tetragonal BeZnS₂ (space group P-4m2, No. 115) / TPSS (remark: doubtful: it includes the strain energy of another functional's geometry) / E_mix (ref. BeS and ZnS, both F-43m) 33.14 meV/atom